According to PBE+D3(BJ), Cl-site S in TaAsCl [#187] (1 in every 8 substituted) has an energy of substitution of -0.9 eV.